Computed values

1. non-crystalline SiO₂ with 4.1 surface OH groups per square nanometer, HfCl4 adsorbed on a full inhibitor layer of HCOOH (bound by HCOOH + OH* → CHO2* + H2O; 4.1 per nm²), less one molecule per cell,, 1.45 nm² supercell: transition-state theory on optB88-vdW//r2SCAN+rVV10 (remark: not checked against measurements; one patch of a glass that a learned potential made; the slab has a lower form; with estimated vibrations) Arrhenius activation energy of molecular desorption (250 °C) 1.05 eV, log10 of the rate constant of molecular desorption in s⁻¹ (150 °C) 5.2, log10 of the rate constant of molecular desorption in s⁻¹ (250 °C) 7.7, log10 of the rate constant of molecular desorption in s⁻¹ (350 °C) 9.3